Calculated properties

| crystal | system | theory | remark | result |
|---|---|---|---|---|
| reaction Cu(P(CH3)3)(Cp)* → Cu(P(CH3)3)* + (Cp)* on Al-terminated θ-CuAl2(001) | - | optB88-vdW//rev-vdW-DF2 | this method puts whole depositions too far uphill | reaction energy at infinite separation of the adsorbed species -0.81 eV |
| Ru(10-11) surface reaction cyclo[CH2CH2CH2CHCHCH]* → 1,3-cyclohexadiene* + H* | chd: 1,3-cyclohexadiene | rev-vdW-DF2 | not checked against measurements | reaction energy at infinite separation of the adsorbed species -0.50 eV |
| surface reaction SiCl2F(a) → SiClF(a) + Cl(a) on the Si termination of hexagonal MoSi2(10-11) | - | optB88-vdW//rev-vdW-DF2 | not checked against measurements | reaction energy at infinite separation of the adsorbed species -0.66 eV |
| the reaction Al(iPr-amd)(CH3)2* → Al(iPr-amd)(CH3)* + CH3* on Al/Co-terminated CoAl(110) | iPr-amd: N,N'-diisopropylacetamidinate | RPBE//rev-vdW-DF2 | this method puts whole depositions too far uphill | reaction energy at infinite separation of the adsorbed species -1.26 eV |
| Cu2O(100) surface bearing 5.6 bridging OH groups per nm², representing the native oxide of copper | reaction C5H7O2* + H* → Hacac at a full inhibitor layer of acetylacetone (enol) (bound by Hacac + OH* → C5H7O2* + H2O; 2.8 per nm²), simulation cell cross-section 1.43 nm² | HSE06-D3(BJ)//r2SCAN+rVV10 | r2SCAN+rVV10 missed its lab check on layers' densities and losses | E_rxn, adsorbed final state 2.22 eV |
| dissociation of adsorbed CHC into adsorbed C2 and H on Mo(111) | - | optB88-vdW//rev-vdW-DF2 | not checked against measurements | reaction energy at infinite separation of the adsorbed species -0.32 eV |
| chlorine-covered silicon (001)-2×1 surface with its in-plane lattice parameter changed by −3.0% | reaction Ge (second layer) + Si (top layer) → Ge (top layer) + Si (second layer) (direct exchange between the top two layers; the two bonded atoms swap places directly, with no adatom or vacancy to help), periodic surface cell, 2.22 nm² | HSE06-D3(BJ)//r2SCAN+rVV10 | not checked against measurements | energy change of the reaction 0.33 eV |
| SiH2OC(CH3)(CHC(CH3)(O))(a) fragmentation to acac(a) + SiH2(a) on (110)-oriented CsCl-type RuSi with Ru and Si in the terminating layer | acac: acetylacetonate | optB88-vdW//rev-vdW-DF2 | not checked against measurements | reaction energy at infinite separation of the adsorbed species 0.62 eV |
| NHCHCHN(ads) → NCHCHN(ads) + H(ads) on NiAl(110) with mixed Al/Ni termination | - | r2SCAN+rVV10//rev-vdW-DF2 | not checked against measurements | reaction energy at infinite separation of the adsorbed species -0.20 eV |
| F/Si(100)-(2×1) with F-Si-Si-F dimers | etch step (*Si)CF3 → *SiF + CF2(g) (CF2 leaving; once the site has reacted with 2 F2; C in place of the reacting Si atom), supercell cross-section 1.18 nm² | HSE06-D3(BJ)//r2SCAN+rVV10 with a ωB97M-V cluster correction | r2SCAN+rVV10 missed its lab check on desorption; may include the relief of strain in an etched pit; other bonds change too | rxn energy (to sep. products) 1.00 eV; desorption energy of the gas-phase product 0.29 eV |
| bare W(110) surface | reaction [S]* + HfCp(NMe2)3 → NMe2* + [S]Hf(C5H5)(NMe2)2* (HfCp(NMe2)3 = (cyclopentadienyl)tris(dimethylamido)hafnium) at a full inhibitor layer of benzenethiol (bound by PhSH → C6H5* + S* + ½ H2; 2.0 per nm²), simulation cell cross-section 1.48 nm² | optB88-vdW//r2SCAN+rVV10 | not checked against measurements | ΔE, separated reactants → adsorbed products -0.33 eV; reaction energy to the fully separated products, referenced to the separated reactants 3.12 eV |
| methylated a-SiO2 (SiOCH model) with 2.8 Si-CH3 and 1.4 OH per nm² | reaction [C2H3O2]* + MoO2Cl2 → Cl* + [C2H3O2]MoO2Cl at a full inhibitor layer of acetic acid (bound by AcOH + OH* → C2H3O2* + H2O; 0.7 per nm²), simulation cell cross-section 1.45 nm² | HSE06-D3(BJ)//r2SCAN+rVV10 | not checked against measurements; one patch of a glass that a learned potential made; the slab may have a lower form | ΔE, separated reactants → adsorbed products -0.54 eV; reaction energy to the fully separated products, referenced to the separated reactants 0.27 eV |
| a-SiBCN (8 at.% H, Si28B24N54C8H10 supercell) | reaction Si-C + HBr → Si-Br + H-C of one molecule with one Si-C bond, minimum over the sampled bonds of this type | rev-vdW-DF2 on r2SCAN+rVV10 geometries | the same calculation in r2SCAN+rVV10 missed its lab check on reaction energies; the glass is a bond-switching model; this glass's gap and easiest reactions may be those of defects; the attacked bond doesn't fully break | reaction energy relative to the gas-phase molecule and the pristine glass (negative = exothermic) -2.63 eV |
| amorphous HfO2 with 6.7 OH per nm² | reaction Hf(NMe2)4 → Hf(NMe2)3* + NMe2* (Hf(NMe2)4 = tetrakis(dimethylamido)hafnium), 1.19 nm² cell | optB88-vdW//r2SCAN+rVV10 | not checked against measurements; one patch of a glass that a learned potential made | ΔE, separated reactants → adsorbed products -1.18 eV |
| a-Si3N4 with 4.3 NH2/nm² and 4.3 NH/nm² | reaction N-H* + Mo(NtBu)2(NMe2)2 → N-Mo(NtBu)2(NMe2)* + HNMe2 (Mo(NtBu)2(NMe2)2 = bis(tert-butylimido)bis(dimethylamido)molybdenum) at a full inhibitor layer of acetylacetone (enol) (bound by Hacac + NH2* → C5H7O2* + NH3; 3.4 per nm²), less one molecule per cell,, simulation cell cross-section 1.16 nm² | r2SCAN+rVV10 | not checked against measurements; its edge-sharing tetrahedra may be unusually reactive; one patch of a glass that a learned potential made; the slab has a lower form | ΔE, separated reactants → adsorbed products 1.81 eV; reaction energy to the fully separated products, referenced to the separated reactants 1.42 eV |
| the reaction cyclo[CH(SiI2)CHCHCHCH]* → cyclo[CH(SiI)CHCHCHCH]* + I* on Si-terminated MnP-type RhSi(011) (axes b < a < c) | - | optB88-vdW//rev-vdW-DF2 | not checked against measurements | reaction energy at infinite separation of the adsorbed species 0.09 eV |